Calculated properties

r2SCAN+U+rVV10 run on Fe2PtBr8 in C2/m finished: net spin moment = 0.0 μ_B/atom